DFT results

At the r²SCAN level, Pd4AgAu5 (space group P4/mmm) shows a ħω_p of 5.60 eV, an rms band velocity at the Fermi level of 7.56 ×10⁵ m/s, a ρλ of 14.1 ×10⁻¹⁶ Ω m², a ħω_p,min of 5.34 eV, a plasma frequency along the direction where it is highest of 5.73 eV and a best-axis ρλ of 13.1 ×10⁻¹⁶ Ω m².

At the r²SCAN level, Au8InSb2 (space group P-1) shows a ħω_p of 4.24 eV, an rms band velocity at the Fermi level of 6.81 ×10⁵ m/s, a ρλ of 20.2 ×10⁻¹⁶ Ω m², a ħω_p,min of 3.70 eV, a plasma frequency along the direction where it is highest of 4.51 eV and a best-axis ρλ of 18.1 ×10⁻¹⁶ Ω m².

According to r²SCAN, SrMgZn2Ga2 (space group P-3m1) has a ħω_p of 4.93 eV, an rms band velocity at the Fermi level of 7.81 ×10⁵ m/s, a ρλ of 16.6 ×10⁻¹⁶ Ω m², a ħω_p,min of 4.47 eV, a plasma frequency along the direction where it is highest of 5.14 eV and a best-axis ρλ of 15.4 ×10⁻¹⁶ Ω m².

At the r²SCAN level, EuCu5 (space group P6/mmm) shows a ħω_p of 4.89 eV, an rms band velocity at the Fermi level of 5.28 ×10⁵ m/s, a ρλ of 12.2 ×10⁻¹⁶ Ω m², a ħω_p,min of 3.81 eV, a plasma frequency along the direction where it is highest of 6.54 eV and a best-axis ρλ of 7.38 ×10⁻¹⁶ Ω m².

According to r²SCAN, MgHf2 (space group I4/mmm) has a ħω_p of 2.85 eV, an rms band velocity at the Fermi level of 3.78 ×10⁵ m/s, a ρλ of 27.3 ×10⁻¹⁶ Ω m², a ħω_p,min of 2.18 eV, a plasma frequency along the direction where it is highest of 3.14 eV and a best-axis ρλ of 22.3 ×10⁻¹⁶ Ω m².

According to r²SCAN, Pd8AuGa2 (space group Immm) has a ħω_p of 4.04 eV, an rms band velocity at the Fermi level of 5.01 ×10⁵ m/s, a ρλ of 16.8 ×10⁻¹⁶ Ω m², a ħω_p,min of 3.88 eV, a plasma frequency along the direction where it is highest of 4.21 eV and a best-axis ρλ of 15.1 ×10⁻¹⁶ Ω m².

According to r²SCAN, LaCoSn3 (space group I4mm) has a ħω_p of 3.01 eV, an rms band velocity at the Fermi level of 4.55 ×10⁵ m/s, a ρλ of 26.3 ×10⁻¹⁶ Ω m², a ħω_p,min of 2.94 eV, a plasma frequency along the direction where it is highest of 3.05 eV and a best-axis ρλ of 24.0 ×10⁻¹⁶ Ω m².

At the r²SCAN level, CoNi3Pd4 (space group C2/m) shows a ħω_p of 5.63 eV, an rms band velocity at the Fermi level of 3.86 ×10⁵ m/s, a ρλ of 8.88 ×10⁻¹⁶ Ω m², a ħω_p,min of 5.49 eV, a plasma frequency along the direction where it is highest of 5.77 eV and a best-axis ρλ of 8.52 ×10⁻¹⁶ Ω m².

At the r²SCAN level, Zr2CoRh (space group Pmn21) shows a ħω_p of 2.62 eV, an rms band velocity at the Fermi level of 3.16 ×10⁵ m/s, a ρλ of 24.1 ×10⁻¹⁶ Ω m², a ħω_p,min of 2.32 eV, a plasma frequency along the direction where it is highest of 2.82 eV and a best-axis ρλ of 20.8 ×10⁻¹⁶ Ω m².

At the r²SCAN level, Ti4MoSe4 (space group I4/m) shows a ħω_p of 2.39 eV, an rms band velocity at the Fermi level of 2.99 ×10⁵ m/s, a ρλ of 26.9 ×10⁻¹⁶ Ω m², a ħω_p,min of 2.31 eV, a plasma frequency along the direction where it is highest of 2.55 eV and a best-axis ρλ of 22.7 ×10⁻¹⁶ Ω m².

According to r²SCAN, ZrPt4Zn3 (space group Pmma) has a ħω_p of 4.26 eV, an rms band velocity at the Fermi level of 6.96 ×10⁵ m/s, a ρλ of 19.8 ×10⁻¹⁶ Ω m², a ħω_p,min of 3.82 eV, a plasma frequency along the direction where it is highest of 4.47 eV and a best-axis ρλ of 17.7 ×10⁻¹⁶ Ω m².

According to r²SCAN, ordered Hf0.5Ti0.5W2 (space group F-43m) has a ħω_p of 4.70 eV, an rms band velocity at the Fermi level of 6.55 ×10⁵ m/s and a ρλ of 15.9 ×10⁻¹⁶ Ω m².

At the r²SCAN level, LaAgZn3 (space group Cmcm) shows a ħω_p of 3.95 eV, an rms band velocity at the Fermi level of 3.93 ×10⁵ m/s, a ρλ of 14.1 ×10⁻¹⁶ Ω m², a ħω_p,min of 3.33 eV, a plasma frequency along the direction where it is highest of 4.50 eV and a best-axis ρλ of 10.4 ×10⁻¹⁶ Ω m².

According to r²SCAN, Ba3Pt7Au2 (space group R-3m) has a ħω_p of 2.83 eV, an rms band velocity at the Fermi level of 3.52 ×10⁵ m/s, a ρλ of 23.0 ×10⁻¹⁶ Ω m², a ħω_p,min of 2.47 eV, a plasma frequency along the direction where it is highest of 2.99 eV and a best-axis ρλ of 21.5 ×10⁻¹⁶ Ω m².

At the r²SCAN level, CeNi4Al (space group Cmmm) shows a ħω_p of 3.46 eV, an rms band velocity at the Fermi level of 2.50 ×10⁵ m/s, a ρλ of 11.9 ×10⁻¹⁶ Ω m², a ħω_p,min of 3.02 eV, a plasma frequency along the direction where it is highest of 3.78 eV and a best-axis ρλ of 10.1 ×10⁻¹⁶ Ω m².

According to r²SCAN, CaPd4As3 (space group P4/mmm) has a ħω_p of 4.80 eV, an rms band velocity at the Fermi level of 5.90 ×10⁵ m/s, a ρλ of 12.8 ×10⁻¹⁶ Ω m², a ħω_p,min of 4.53 eV, a plasma frequency along the direction where it is highest of 4.93 eV and a best-axis ρλ of 12.3 ×10⁻¹⁶ Ω m².

At the r²SCAN level, Rh3Zn (space group C2/m) shows a ħω_p of 5.66 eV, an rms band velocity at the Fermi level of 4.04 ×10⁵ m/s, a ρλ of 7.10 ×10⁻¹⁶ Ω m², a ħω_p,min of 3.66 eV, a plasma frequency along the direction where it is highest of 7.10 eV and a best-axis ρλ of 4.54 ×10⁻¹⁶ Ω m².

According to r²SCAN, Ca2NiP2 (space group C2/m) has a ħω_p of 2.57 eV, an rms band velocity at the Fermi level of 3.57 ×10⁵ m/s, a ρλ of 29.9 ×10⁻¹⁶ Ω m², a ħω_p,min of 0.93 eV, a plasma frequency along the direction where it is highest of 3.94 eV and a best-axis ρλ of 14.4 ×10⁻¹⁶ Ω m².

According to r²SCAN, Ni9Sn2Te (space group P4/mmm) has a ħω_p of 2.78 eV, an rms band velocity at the Fermi level of 2.49 ×10⁵ m/s, a ρλ of 17.1 ×10⁻¹⁶ Ω m², a ħω_p,min of 1.91 eV, a plasma frequency along the direction where it is highest of 3.12 eV and a best-axis ρλ of 13.4 ×10⁻¹⁶ Ω m².

At the r²SCAN level, RuCuZn6 (space group Cmmm) shows a ħω_p of 4.56 eV, an rms band velocity at the Fermi level of 5.27 ×10⁵ m/s, a ρλ of 13.6 ×10⁻¹⁶ Ω m², a ħω_p,min of 3.90 eV, a plasma frequency along the direction where it is highest of 4.90 eV and a best-axis ρλ of 12.1 ×10⁻¹⁶ Ω m².

According to r²SCAN, Mg7Ga5Sn (space group Imm2) has a ħω_p of 5.38 eV, an rms band velocity at the Fermi level of 7.57 ×10⁵ m/s, a ρλ of 13.7 ×10⁻¹⁶ Ω m², a ħω_p,min of 4.22 eV, a plasma frequency along the direction where it is highest of 6.04 eV and a best-axis ρλ of 11.6 ×10⁻¹⁶ Ω m².

At the r²SCAN level, LaAu4In5 (space group C2/m) shows a ħω_p of 4.60 eV, an rms band velocity at the Fermi level of 6.88 ×10⁵ m/s, a ρλ of 17.2 ×10⁻¹⁶ Ω m², a ħω_p,min of 3.48 eV, a plasma frequency along the direction where it is highest of 5.73 eV and a best-axis ρλ of 11.6 ×10⁻¹⁶ Ω m².

According to r²SCAN, Ag5InSn (space group C2/c) has a ħω_p of 5.85 eV, an rms band velocity at the Fermi level of 9.93 ×10⁵ m/s, a ρλ of 15.1 ×10⁻¹⁶ Ω m², a ħω_p,min of 5.17 eV, a plasma frequency along the direction where it is highest of 6.35 eV and a best-axis ρλ of 13.6 ×10⁻¹⁶ Ω m².

According to r²SCAN, YScFe4 (space group F-43m) has a ħω_p of 3.50 eV, an rms band velocity at the Fermi level of 2.57 ×10⁵ m/s, a ρλ of 13.3 ×10⁻¹⁶ Ω m² and a spin polarisation of the current of 39 %.